First-principles data

When InP in F-43m (under a constant hydrostatic pressure of 8 GPa, in tension along [100], other stresses relaxed, stress and strain counted from the hydrostatic state) is calculated with r2SCAN meta-GGA, the [010] lateral strain at a longitudinal tensile strain of 1% is -0.4 %, the [010] lateral strain at a longitudinal tensile strain of 2.5% is -1.0 %, the [010] lateral strain at a longitudinal tensile strain of 5% is -2.0 %, the [010] lateral strain at a longitudinal tensile strain of 7.5% is -2.9 %, the [010] lateral strain at a longitudinal tensile strain of 10% is -3.7 % and the [010] lateral strain at a longitudinal tensile strain of 12.5% is -4.5 %.
When the reaction [C5H7O2]* + Ru(PhEt)(Et-chd) → [C5H7O2]Ru(PhEt)* + Et-chd (Ru(PhEt)(Et-chd) = (1-ethyl-1,4-cyclohexadiene)(ethylbenzene)ruthenium) at a full inhibitor layer of acetylacetone (enol) (bound by Hacac → C5H7O2* + ½ H2; 2.5 per nm²) on Ru (0001), bare (1.57 nm² periodic slab, gas held at 10 Pa) is calculated with transition-state theory on r2SCAN+rVV10 (remark: not checked against measurements; from a constrained structure, not a true saddle; the constraint may raise the top; the true top may be higher; with estimated vibrations), the Arrhenius activation energy referenced to the adsorbed state at 250 °C is 2.58 eV, the log₁₀ of the Arrhenius prefactor for the surface reaction starting from the adsorbed state, in s⁻¹, at 250 °C is 15.0, the log k (base 10, k in s⁻¹) for the surface reaction from the adsorbed state at 250 °C is -9.8 and the log10 of the reaction probability at 250 °C is -20.0.
We ran r2SCAN meta-GGA on the 13 non-hydroxyl O atoms (those within 4 Å of the defect) at interstitial H (charge -1; as a hydroxyl; nearest metals Zn at 2.4 Å, Ga at 2.4 Å, Ga at 2.8 Å, Ga at 3.4 Å and Ga at 3.6 Å) in amorphous InGaZnO4 (cooled at 270 K/ps) (remark: not checked against measurements; a learned potential made the glass; metals trap two of the electrons, and in HSE06 such forms are almost never as stable as charge +1; includes a lasting rearrangement of the glass; without the cell's charged background, about 0.2 eV higher per unit of positive charge) and found that its site-averaged initial-state O 1s CLBE shift relative to the same sites without the defect is -0.12 eV.
We ran PBEsol ΔSCF on r2SCAN+rVV10 geometries on a surface Si atom (bonded to 3 Si, and to C of the adsorbate; 0.4 Å below the adsorbate-free surface's top heavy atom) beside intact adsorbed EtCOOH on bare Si(100), with buckled dimers (p(2×2)) (coverage 0.85 per nm²) and found that its BE(Si 2p3/2) relative to E<sub>vac</sub> of the surface prior to adsorption (single-line experimental calibration) is 104.23 eV and its Si 2p3/2 relative binding energy (substrate line set to zero) is -0.11 eV.
When an O atom (bonded to 3 Ga and 1 Zn; 3.21 Å from the defect) at an O vacancy holding two H (charge +2; as one H on metal and a hydroxyl; the missing O was bonded to 1 In and 2 Ga; nearest metals Ga at 1.6 Å, Ga at 2.0 Å, In at 2.6 Å, Ga at 3.2 Å and Ga at 3.3 Å) in amorphous oxide with a metal composition of In:Ga:Zn = 1:4:1 is calculated with r2SCAN meta-GGA (remark: not checked against measurements; a learned potential made the glass; without the cell's charged background, about 0.2 eV higher per unit of positive charge; with the core hole its sign may differ), the initial-state ΔBE(O 1s) vs. the O mean in the defect-free film is 0.39 eV and the initial-state chemical shift of the O 1s XPS binding energy from the same atom's defect-free value is -0.01 eV.
When the Al<sub>Ge</sub>–V<sub>O</sub> center in tetragonal GeO<sub>2</sub> (charge -1, atom: Al with 5 O at 1.78 to 1.86 Å, part of the defect) is calculated with r2SCAN ΔSCF (remark: such values missed their lab check, which had only other elements), the Al 2p XPS chemical shift vs. Al on the Ge site (q = -1) is 0.24 eV, the initial-state component of the Al 2p XPS chemical shift, referenced to aluminum substituting for germanium in the -1 charge state is 0.31 eV and the final-state contribution to the Al 2p core-level shift relative to Al on the Ge site in charge state -1 is -0.07 eV.
We ran r2SCAN+rVV10//rev-vdW-DF2 on δ-Al<sub>3</sub>Pd<sub>2</sub> (remark: counts from a falsely ferromagnetic state of an element) and found that its harmonic formation enthalpy at 298 K is -0.789 eV atom⁻¹.
We ran HSE06 ΔSCF on an O atom (bonded to 2 Si at 1.61 to 1.67 Å with an angle of 137°; 3.3 Å from the defect's centre; 0.4 Å into the amorphous SiO2 from the interface) at a Si dangling bond (backed by three Si, a centre of the Pb family) (charge -1; 0.6 Å into the Si from the interface) in a stack of SiO<sub>2</sub>-covered Si(110) (remark: atoms' shifts narrowly missed their lab check; one small model of the interface) and found that its ΔE<sub>B</sub>(O 1s) referenced to the average line position inside the a-SiO<sub>2</sub> layer without the defect is -1.58 eV.
When the reaction O-H* + Ru(dmbd)(CO)3 → O-Ru(CO)3(dmbd·H)* (Ru(dmbd)(CO)3 = tricarbonyl(2,3-dimethylbutadiene)ruthenium) on amorphous MoO<sub>3</sub> with 4.1 × 10¹⁴ OH/cm² (model of Mo native oxide) (1.46 nm² periodic slab, gas held at 10 Pa) is calculated with transition-state theory on HSE06-D3(BJ)//r2SCAN+rVV10 (remark: r2SCAN+rVV10 missed its lab check on sticking probabilities; a lower path may exist; a structure isn't fully relaxed; its electronic state is in doubt; one patch of a glass that a learned potential made; the path was followed in a higher electronic state), the log10 of the reverse rate constant in s⁻¹ at 250 °C is 6.1.
When the gas-phase dissociation V(SH)4 → V(SH)3 + SH is calculated with B2GP-PLYP-D3(BJ)//ωB97X-D3(BJ) (remark: not checked against measurements), the bond dissociation energy (BDE) at 0 K is 3.07 eV.
When a vacancy of O at the head-to-tail 90° domain wall on (011) in polar orthorhombic (Pca21) HfO2 (a twin that exchanges b and c, by the operation (a,c,b), charge +2, defect at (0.25, 0.75, 0.75) of the non-polar parent's cell, 3-fold O site, one defect per 74 Å² of wall) is calculated with HSE06 on r2SCAN+rVV10 geometries (remark: not checked against measurements; the periodic cell distorts the wall's potential step; a lower state, in which the wall leaves or distant rows reverse, isn't counted; the wall slides freely from some places; uncorrected for its images' field, which can attract the wall), the E<sub>b</sub> to the domain wall (positive if attractive) is 0.795 eV.
When the surface reaction CCC_ads → C2_ads + C<sub>ads</sub> over Rh(211) is calculated with harmonic transition-state theory on optB88-vdW//rev-vdW-DF2 (remark: the same calculation in rev-vdW-DF2 missed its lab check on barriers), the log10 k<sub>f</sub>(200 °C) in s⁻¹ is 2.0, the log10 k<sub>f</sub>(300 °C) in s⁻¹ is 3.9, the log10 k<sub>f</sub>(400 °C) in s⁻¹ is 5.3 and the log10 of the backward rate constant in site⁻¹ s⁻¹ at 300 °C and unit coverages is -4.1.
When surface decomposition of C<sub>2</sub>H<sub>5</sub>* to CH<sub>3</sub>CH* + H* on the Si termination of CoSi<sub>2</sub>(111) is calculated with RPBE//rev-vdW-DF2, the activation barrier relative to the adsorbed reactant is 0.79 eV.
When Cu(111)-supported Co3 cluster (minimum-energy configuration found, non-reacted with the surface) is calculated with r2SCAN+rVV10 (remark: this method missed its lab check; the reference is hcp Co, though this method puts fcc lower), the energy per atom relative to the bulk metal is 1.39 eV.
We ran r2SCAN+rVV10 on a shorted capacitor of tetragonal (P4mm) PbTiO3 (001) between Ir(001) electrodes (17 cation planes thick, ending in TiO2, fcc Ir strained to fit the film, abrupt single-domain model, planes counted from the interface that the polarization points away from) (remark: not checked against measurements) and found that its out-of-plane polar shift between the cation and anion sublattices at cation layer 1 is 0.23 Å, its out-of-plane polar shift between the cation and anion sublattices at cation layer 2 is 0.37 Å, its out-of-plane polar shift between the cation and anion sublattices at cation layer 3 is 0.28 Å, its out-of-plane polar shift between the cation and anion sublattices at cation layer 4 is 0.37 Å, its out-of-plane polar shift between the cation and anion sublattices at cation layer 5 is 0.29 Å and its out-of-plane polar shift between the cation and anion sublattices at cation layer 6 is 0.37 Å.
When the gas-phase abstraction Ir(EtCp)(cod) + OH → Ir(cyclo[C(CH2CH2)CHCHCHCH])(cod) + H2O (cod: 1,5-cyclooctadiene) is calculated with PW6B95-D3(BJ)//ωB97X-D3(BJ) (remark: the same calculation in ωB97M-V missed its lab check on activation energies), the ΔH‡(298 K) relative to separated reactants on the doublet surface is -24.9 kJ mol⁻¹.
When the aqueous oxidation of the Si-Ge bond of SiH2(GeH3)-GeH3 (a cluster model of SiGe) by H2O2 with HCl (3 further explicit waters, etchant at 1 mol/L, its parts already together, one-step oxidation) is calculated with ωB97M-V/SMD//B3LYP-D4 (remark: this method missed its lab check; the change with temperature is unreliable; ωB97M-V's barriers for Ge and SiGe are far above those from measured etch rates), the Gibbs free energy of activation ΔG‡ at 80 °C for the greatest climb from the reactants or any previously reached minimum is 148.5 kJ mol⁻¹ and the log₁₀(k<sub>TST</sub>/s⁻¹) per bond (80 °C, [preassociated etchant] = 1 M) is -9.1.
When the reaction [C4H12NSi]* + Ru(acac)2(CO)2 → [C4H12NSi]Ru(acac)2(CO)* + CO (Ru(acac)2(CO)2 = bis(acetylacetonato)dicarbonylruthenium) at a full inhibitor layer of bis(dimethylamino)dimethylsilane (bound by SiMe2(NMe2)2 + H* → SiC4H12N* + C2H7N; 2.1 per nm²) on a-SiO<sub>2</sub> with an OH site density of 4.1 sites/nm² (1.45 nm² supercell) is calculated with optB88-vdW//r2SCAN+rVV10 (remark: not checked against measurements; one patch of a glass that a learned potential made; the slab has a lower form), the E<sub>TS</sub> − E(separated reactants) is 1.23 eV, the activation barrier relative to the adsorbed state is 2.33 eV, the reaction energy before product desorption, relative to the separated reactants is -0.03 eV and the E(separated products) − E(separated reactants) is 0.22 eV.
When the aqueous cleavage of the Zr-O bond of Zr(OH)3-OZr(OH)3 (a cluster model of ZrO2) by HF2⁻ with NH4⁺ (3 further explicit waters, etchant at 1 mol/L, its parts already together, a path on which the metal first binds the new group) is calculated with LC-ωPBE-D3(BJ)/SMD//B3LYP-D4 (remark: this method missed its lab check; includes the metal's uptake of water; the metal may hold too few waters; forms with a further bridge, which can be much lower, were left out), the Gibbs energy change ΔG for forming the prereaction complex from the separated reactants at 25 °C is -46.4 kJ mol⁻¹, the activation free energy from the separated reactants to the first transition state (Zr–F bond formation) at 25 °C is -31.3 kJ mol⁻¹, the free-energy difference at 25 °C (first intermediate, with the bond intact and a non-water entering group attached to the metal, minus separated reactants) is -97.6 kJ mol⁻¹, the Gibbs energy ΔG at 25 °C of transition state 2 (2 hydrogen transfers) referenced to infinitely separated reactants is -59.4 kJ mol⁻¹, the G(INT2) − G(separated reactants) at 25 °C (bond intact, new non-aqua ligand on the metal) is -87.3 kJ mol⁻¹ and the Gibbs free energy of the third intermediate (bond intact, new non-water ligand on the metal) relative to the separated reactants at 25 °C is -152.4 kJ mol⁻¹.
When the initial uptake of bis(tert-butylimido)bis(dimethylamido)molybdenum after the inhibitor acetylacetone (enol) (100 Pa; a layer with a one-molecule gap in each cell wherever it stays) on bare TiN(100) versus amorphous SiO<sub>2</sub> with 4.1 OH per nm² (partial pressure of the precursor: 10 Pa) is calculated with transition-state theory on optB88-vdW//r2SCAN+rVV10 (no better than guessing on published processes) (remark: r2SCAN+rVV10 missed its lab check on sticking probabilities; first steps on ideal surfaces, not a film's selectivity; one patch of a glass that a learned potential made; the slab has a lower form; this approach missed its lab check on selectivity; uptake on SiO2 may be too high; uptake on TiN(100) is rough), the log10(rate on TiN(100) / rate on SiO<sub>2</sub>) at 150 °C is -28.7, the log10(rate on TiN(100) / rate on SiO<sub>2</sub>) at 250 °C is -25.3 and the log10(rate on TiN(100) / rate on SiO<sub>2</sub>) at 350 °C is -23.0.
When Si<sub>O</sub> in ferroelectric LiO<sub>3</sub>Ta in R3c is calculated with r2SCAN meta-GGA, the d<sub>min</sub>(Si–O), q = 0 is 1.75 Å, the silicon displacement from the lattice site in the 0 charge state is 0.80 Å, the d<sub>min</sub>(Si–Li), q = -2 is 2.32 Å and the silicon displacement from the lattice site in the -2 charge state is 0.96 Å.
We ran r2SCAN with HSE06 band edges on Ni<sub>i</sub> in α-Al<sub>2</sub>O<sub>3</sub> (remark: a lower state may be missing; such peaks were too low in GaN) and found that its emission peak energy for radiative hole capture in charge state +1 is 3.20 eV.
We ran LC-ωPBE-D3(BJ)/SMD//B3LYP-D4 on the aqueous cleavage of the Si-N bond of SiCl(OH)2-NHSiH3 (a cluster model of nitride with leftover Cl) by HF with H3O⁺ (microsolvated by 3 additional H2O, c(preassociated etchant) = 1 mol/L, associative path) (remark: this method missed its lab check) and found that its Gibbs energy change ΔG for forming the prereaction complex from the separated reactants at 25 °C is 21.9 kJ mol⁻¹, its activation free energy from the separated reactants to the first transition state (Si–F bond formation) at 25 °C is 47.9 kJ mol⁻¹, its relative Gibbs energy of the intermediate adduct (25 °C, separated reactants taken as zero) is -23.1 kJ mol⁻¹, its ΔG of TS2 vs. separated reactants (Si–N cleavage, 25 °C) is 11.4 kJ mol⁻¹ and its ΔG(separated reactants → product complex) at 25 °C is -55.6 kJ mol⁻¹.
When Cl adlayer on the Mo(111) surface (surface cell area 1.2 nm²) is calculated with rev-vdW-DF2 (remark: the surface itself rearranges), the work function at a coverage of 11.6 per nm² is 5.95 eV, the layer-averaged Bader charge of the adsorbates at a surface density of 11.6 nm⁻² is -0.51 e, the work function at a coverage of 12.5 per nm² is 5.97 eV, the layer-averaged Bader charge of the adsorbates at a surface density of 12.5 nm⁻² is -0.51 e, the work function at a coverage of 13.3 per nm² is 6.12 eV and the layer-averaged Bader charge of the adsorbates at a surface density of 13.3 nm⁻² is -0.50 e.